First-principles data

r2SCAN run on D022 HfAl3 finished: redness a* less yellowness b* = 1.0
r2SCAN run on cubic Sc4SbTe3 (space group Pm-3m, No. 221) finished: redness a* less yellowness b* = 10
r²SCAN+rVV10 run on rhombohedral AsTe3 (space group R-3m, No. 166) finished: redness a* less yellowness b* = -1.0
r2SCAN run on La3Ir (space group Pnma) finished: redness a* less yellowness b* = -5.0
r2SCAN run on MgNiSn (space group F-43m) finished: redness a* less yellowness b* = -8.0
r2SCAN run on cubic NaCu2 (space group Fd-3m, No. 227) finished: redness a* less yellowness b* = -3.0
r2SCAN run on hexagonal CsBa5Ta4Nb2O18 (space group P-6m2, No. 187) finished: redness a* less yellowness b* = 10
r2SCAN run on Zr2CN (space group I41/amd) finished: redness a* less yellowness b* = 14
r2SCAN run on tetragonal MgCu2HgSn2 (space group P-4m2, No. 115) finished: redness a* less yellowness b* = -6.0
r²SCAN+rVV10 run on rhombohedral Mg2NiCuSnSb (space group R3m, No. 160) finished: redness a* less yellowness b* = 34
r2SCAN run on trigonal La8Ac3TlPo12 (space group P-3m1, No. 164), wavelength: 633, thickness: 10 finished: redness a* less yellowness b* = 23
r2SCAN run on cubic Co3RhSi8 (space group Pm-3m, No. 221) finished: redness a* less yellowness b* = 7.0
r²SCAN+rVV10 run on cubic LiCuGa2 (space group Fm-3m, No. 225) finished: redness a* less yellowness b* = 1.0
r²SCAN+rVV10 run on tetragonal Th4GeTeSe2 (space group P4/mmm, No. 123) finished: redness a* less yellowness b* = 10
r2SCAN run on trigonal Cu9Zn7Ga2 (space group P-31m, No. 162) finished: redness a* less yellowness b* = 5.0
r2SCAN run on tetragonal LiCaAg2SnBi (space group P-4m2, No. 115) finished: redness a* less yellowness b* = 30
r2SCAN run on cubic Rh3Ga3Ge4 (space group Im-3m, No. 229) finished: redness a* less yellowness b* = 7.0